formula  symmetry  system  functional  remark  result  lab value
ordered Sn0.25Ge0.75  P3m1, #156  neutral Ge(i), 36-atom cell, Sn-rich  DFT (PBEsol)  doubtful: the cell, or its vacuum, may be too small for this result  formation energy 0.99 eV  -
InBi  P4/nmm  (001) surface, 15.0 Å film  DFT (PBE)  -  surface energy 0.19 J/m²  -
iron palladium  R-3m, #166  Pt(Fe), 1 in 16  DFT (PBE)  -  substitution energy -0.72 eV  -
TiSnS4  P3m1  Ga substituting for Sn, 1 in 4  SevenNet-l3i5+D3(BJ) (machine-learned potential)  -  substitution energy 0.08 eV  -
ordered In0.5Ga0.5S  P3m1, #156  2D form, 4 layers  PBE+D3(BJ)  -  mean distance to the nearest neighbour 2.446 Å; height between the outermost atoms 28.61 Å; mean spacing of the layers 7.890 Å  -
ordered Mg0.5Cd0.5F2  Cmmm, #65  O(F) (4-fold site), under +1.5% of biaxial strain in the (010) plane ({110} on the underlying tetragonal axes), 25% O  HSE06@PBE  doubtful  calculated widest gap near the Fermi level 3.215 eV  -
Nb4As3N  C2, #5  -  r2SCAN meta-GGA  -  density 7.894 g/cm³; mean distance to the nearest neighbour 2.456 Å; lattice constant a 4.743 Å; lattice constant b 11.45 Å; lattice constant c 4.729 Å; β of the conventional cell 91.23 °  -
TaNiAl2 (100) surface  I-4m2, #119  5.7 Å film  vdW-DF2  -  density of states within about 0.2 eV of the Fermi level 0.725 states/eV per atom  -
ordered Sn0.375Ge0.625S0.5Se0.5  Pm, #6  2D form, 1 layer  r²SCAN+rVV10  doubtful  ionization potential 5.00 eV  -
SnWO4  I41md  -  DFT (PBEsol)  -  formation energy -1.74 eV per atom  SnWO4 (phase not stated): formation enthalpy -1163 kJ/mol (298 K)
PtPdSi2  Pmc21, #26  under +2.4% of biaxial strain in the (010) plane (on the ordered crystal's own axes)  DFT (PBEsol)  -  density of states within about 0.4 eV of the Fermi level 0.240 states/eV per atom  -
MgScAlO4 (11-20) surface  R3m, #160  6.5 Å film  DFT (PBEsol)  -  electron affinity 2.16 eV  -
PtNiAl2 (100) surface  Pmn21, #31  4.1 Å film  DFT (PBE)  -  surface energy 1.64 J/m²  -
PbHfS3 (010) surface  Pnma, #62  7.6 Å film  DFT (PBE)  -  surface energy 0.40 J/m²  -
RuIrO4  Cmmm, #65  P(O) (next to 2 Ir and 1 Ru), under -1.5% of biaxial strain in the (100) plane ({110} on the underlying tetragonal axes), 1 in 16  DFT (PBEsol)  -  density of states within about 0.4 eV of the Fermi level 0.508 states/eV per atom  -
rhombohedral BiAlO3  R3c  neutral Bi vacancy, 40-atom cell  DFT (PBEsol)  -  mean outward shift of the defect site's first shell of neighbours 0.144 Å; largest shift of a host atom 0.238 Å  -
ordered AgAl0.5In0.5W2O8  P2, #3  -  HSE03  -  calculated band gap 3.06 eV  -
HgCd2S2Se  P3m1, #156  -  DFT-LDA  -  calculated band gap 0.00 eV  -
β-silver iodide  P63mc, #186  Zn(Ag), 25% Zn  DFT (PBEsol)  -  lattice constant a 4.701 Å; lattice constant c 7.040 Å; mean distance from the doped site to its 4 nearest neighbours 2.787 Å; change in volume per atom 0.511 %  -
titanium disilicide  -  (100)-oriented film, about 7 Å thick, with Hf for the outermost Ti  DFT (PBE)  -  work function 3.69 eV  -
Ag2Ti3TeP6O24  R3, #146  neutral Ti(i), 36-atom cell, from the pure elements  DFT (PBEsol)  -  formation energy 0.20 eV  -
ordered Sr0.5Ca0.5TiO3  I-42m, #121  -  DFT (PBE)  -  lattice constant a 5.481 Å; lattice constant c 7.891 Å; density 4.475 g/cm³; mean distance to the nearest neighbour 2.083 Å; mean distance from Ti to its 6 nearest neighbours 1.972 Å  -
CoPt (001) surface  Pmma, #51  13.7 Å film  MEAM (force field)  -  surface energy 2.07 J/m²  -
Fe5Co  Cmmm, #65  -  DFT (PBEsol)  -  net magnetic moment 2.25 μB per atom  -
NiAs-type SnCu (10-10) surface  P63/mmc, #194  10.6 Å film  DFT-LDA  -  surface energy 1.07 J/m²  -
ordered Hf0.5ZrTi0.5N (010) surface  Amm2, #38  15.4 Å film  DFT (PBE)  -  mean distance to the nearest neighbour 2.178 Å; distance between the film's outermost nuclei 14.35 Å; shortest distance between two atoms 2.110 Å  -
half-Heusler TiPtGe  -  Co(Pt), 1 in 8  DFT (PBE)  -  lattice constant a 5.950 Å; mean distance from the doped site to its 8 nearest neighbours 2.468 Å; change in volume per atom -1.897 %  -
Al3InSbAs3  R3m  -  DFT (PBE)  doubtful  static dielectric constant 14.8  -
Co2Cu (10-10) surface  P-3m1, #164  10.7 Å film  DFT (PBEsol)  -  density of states within about 0.2 eV of the Fermi level 0.892 states/eV per atom; spin polarisation near the Fermi level -62.45 %; largest spin moment on one atom 1.799 μB  -
ordered HgS0.2Te0.8  Imm2, #44  -  PET-MAD-S 1.6 (machine-learned potential)  -  formation energy -0.20 eV per atom  -
AlIn2P2As  Cm, #8  -  DFT (PBEsol)  -  mean distance from In to its 4 nearest neighbours 2.557 Å; mean distance from Al to its 4 nearest neighbours 2.429 Å  -
Pd5Cu2  C2/m, #12  -  DFT (PBE)  -  volume 14.5 Å³ per atom  -